{"compound": "TlNaKPO₄", "space_group": "I4̄, no. 82", "method": "PBEsol", "energy of formation [eV per atom]": -2.0}
{"compound": "Ni₂WNbGe₂", "space_group": "Pmn2₁, no. 31", "method": "WC", "remark": "doubtful: it includes the strain energy of another functional's geometry", "energy of mixing from NbNiGe and WNiGe in the Pnma structure [meV/atom]": -11.27}
{"compound": "Cd₅STe₄", "space_group": "I4̄m2, no. 119", "system": "neutral tellurium self-interstitial (Teᵢ), 30-atom cell, from the pure elements", "method": "LDA", "remark": "doubtful: it includes the strain energy of another functional's geometry", "defect formation energy [eV]": 1.5}
{"compound": "Y4AlS3", "space_group": "Cmmm", "system": "O substituting for S (site 2 of 2), 1 in 12", "method": "LDA", "density of states within about 0.4 eV of the Fermi level [states/eV per atom]": 0.399}
{"compound": "InAu₂Ca", "space_group": "P6₃/mmc, no. 194", "method": "SevenNet-l3i5 (machine-learned potential)", "shear modulus (Hill average) [GPa]": 18.80, "Young's modulus (Hill average) [GPa]": 51.38, "elastic constant C11 [GPa]": 95.78, "elastic constant C12 [GPa]": 64.21, "elastic constant C13 [GPa]": 46.04, "elastic constant C33 [GPa]": 81.31}
{"compound": "Ga₅NiU", "space_group": "P4/mmm, no. 123", "method": "HSE12s", "remark": "not the ground state", "density of states within about 0.4 eV of the Fermi level [states/eV per atom]": 0.304, "spin polarisation near the Fermi level [%]": -11.63, "largest spin moment on one atom [μB]": 1.915}
{"compound": "β-Cu₃Ti", "system": "(100) face, 4.3 Å film", "method": "PET-OMAD-S (machine-learned potential)", "surface energy [J/m²]": 1.8}
{"compound": "Zn₂Ti₂In₃ScN₂", "space_group": "Fmmm, no. 69", "method": "PET-OMat-S (machine-learned potential)", "volume [Å³ per atom]": 18}